Computed values

Within PBEsol0, Na substituting for Ca (site 3 of 3) in Ca5ZnO6 in C2/m (1 in 20) is found to have a computed gap between the highest occupied and lowest unoccupied levels of 0.000 eV, a total magnetization of the cell of 1 μ_B and a largest single-site spin moment (m_max) of 0.122 μ_B.

PbSe2 in I4/mcm was studied in PBEsol+U, where its computed gap between the highest occupied and lowest unoccupied levels equals 0.000 eV.

Ruthenium replacing mercury in stannite-type Cu2HgSiTe4 (site fraction 1/4) was studied in GGA-PBEsol, where its computed gap between the highest occupied and lowest unoccupied levels equals 0.000 eV.

Within DFT-LDA, gallium replacing chromium in Cu2CrSe4 in P-42m (site fraction 1/4) is found to have a computed gap between the highest occupied and lowest unoccupied levels of 0.000 eV.

Within vdW-DF-cx, a neutral arsenic-on-indium antisite in InAl3As4 in I212121 (calculated in a cell of 32 atoms) is found to have a computed gap between the highest occupied and lowest unoccupied levels of 0.088 eV.

Palladium replacing rhodium in BaRhSbO6 in P312 (site fraction 1/6) was studied in GGA-PBEsol, where its computed gap between the highest occupied and lowest unoccupied levels equals 0.000 eV.

Iridium replacing niobium in Sr2NbN3 in C2/c (site fraction 1/4) was studied in DFT-LDA, where its computed gap between the highest occupied and lowest unoccupied levels equals 0.491 eV.

Co substituting for Bi in tetragonal zircon BiVO4 in I41/amd (1 in 8) was studied in vdW-DF2, where its computed gap between the highest occupied and lowest unoccupied levels equals 0.491 eV.

Within GGA-PBEsol, antimony replacing tin (site 1 of 4) in SnSiGe2 in P3m1 (site fraction 1/12) is found to have a computed gap between the highest occupied and lowest unoccupied levels of 0.000 eV.

Within DD-RSH-CAM, KLi6BiO6 in R-3m is found to have a computed gap between the highest occupied and lowest unoccupied levels of 4.583 eV.

Within WC, Ag substituting for Zn in ZnPo in F-43m (1 in 16) is found to have a computed gap between the highest occupied and lowest unoccupied levels of 0.000 eV.

In3PAs2 in Pm was studied in PBEsol+D3(BJ), where its computed gap between the highest occupied and lowest unoccupied levels equals 0.023 eV.

Within PBE0-1/3, CaMg6VO8 in P4/mmm is found to have a computed gap between the highest occupied and lowest unoccupied levels of 4.107 eV and a largest single-site spin moment (m_max) of 2.416 μ_B.

Gallium replacing tin (site 2 of 2) in PbCdSn2Se4 in Pm (site fraction 1/8) was studied in optB86b-vdW, where its computed gap between the highest occupied and lowest unoccupied levels equals 0.000 eV.

Sulfur replacing bromine in HfVBr6 in P-31m (site fraction 1/18) was studied in HSE06+D3(BJ), where its computed gap between the highest occupied and lowest unoccupied levels equals 2.041 eV, its total magnetization of the cell equals 8 μ_B and its largest single-site spin moment (m_max) equals 2.590 μ_B.

A neutral molybdenum vacancy defect (site 4 of 4) in Mo4SSe5Te2 in P3m1 (calculated in a cell of 36 atoms) was studied in SCAN+rVV10, where its computed gap between the highest occupied and lowest unoccupied levels equals 0.000 eV.

In5Ga2AsSb6 in Cm was studied in DFT-LDA, where its computed gap between the highest occupied and lowest unoccupied levels equals 0.000 eV.

Within GGA-PBEsol, gold replacing aluminum (site 1 of 2) in SrAl4O7 in C2/c (site fraction 1/8) is found to have a computed gap between the highest occupied and lowest unoccupied levels of 1.266 eV.

Al5SiAs2Sb4 in Cm (long dopant–dopant distance) was studied in WC, where its computed gap between the highest occupied and lowest unoccupied levels equals 0.000 eV.

Within HSE, phosphorus replacing selenium (site 3 of 5) in Cd7ZnSe5Te3 in P3m1 (site fraction 1/15) is found to have a computed gap between the highest occupied and lowest unoccupied levels of 0.000 eV.

Chromium replacing zirconium in reidite (ZrSiO4) in I41/a (site fraction 1/8) was studied in HSE, where its computed gap between the highest occupied and lowest unoccupied levels equals 1.435 eV, its total magnetization of the cell equals 2 μ_B and its largest single-site spin moment (m_max) equals 2.060 μ_B.

Within HISS, phosphorus replacing oxygen (site 1 of 3) in BaTiV2O8 in C2/m (site fraction 1/32) is found to have a computed gap between the highest occupied and lowest unoccupied levels of 1.166 eV, a total magnetization of the cell of 1 μ_B and a largest single-site spin moment (m_max) of 0.650 μ_B.

Within DD-r2SCANH, a neutral Cd interstitial in CdSnCl6 in R-3 (32-atom cell) is found to have a computed gap between the highest occupied and lowest unoccupied levels of 2.660 eV.

Within WC, Cs2TlAs in P21/m is found to have a computed gap between the highest occupied and lowest unoccupied levels of 0.177 eV.

Within DFT-LDA, silicon replacing antimony (site 4 of 4) in In3AlSb4 in R3m (site fraction 1/16) is found to have a computed gap between the highest occupied and lowest unoccupied levels of 0.000 eV.

Within GGA-PBEsol, bromine replacing sulfur in Ag2HgSiS2Se2 in C2 (site fraction 1/8) is found to have a computed gap between the highest occupied and lowest unoccupied levels of 0.000 eV.

Within DD-r2SCANH, rhodium replacing zirconium in pyrochlore-type La2Zr2O7 (site fraction 1/8) is found to have a computed gap between the highest occupied and lowest unoccupied levels of 2.850 eV, a total magnetization of the cell of 1 μ_B and a largest single-site spin moment (m_max) of 0.722 μ_B.

Within WC, PdSnS in P213 is found to have a computed gap between the highest occupied and lowest unoccupied levels of 0.095 eV.

Within HSE, F substituting for N in InN in F-43m (1 in 16) is found to have a computed gap between the highest occupied and lowest unoccupied levels of 0.000 eV.

Within rVV10, phosphorus replacing selenium (next to 6 Bi) in Bi5SbSe2Te7 in P1 (site fraction 1/4) is found to have a computed gap between the highest occupied and lowest unoccupied levels of 0.000 eV.

Within mTASK, gold replacing aluminum in ZnAl2O4 spinel (site fraction 1/16) is found to have a computed gap between the highest occupied and lowest unoccupied levels of 1.431 eV.

Ag substituting for Pb (site 2 of 3) in Pb3TiO5 in P21 (8.33% Ag) was studied in DD-r2SCANH, where its computed gap between the highest occupied and lowest unoccupied levels equals 2.136 eV, its total magnetization of the cell equals 1 μ_B and its largest single-site spin moment (m_max) equals 0.501 μ_B.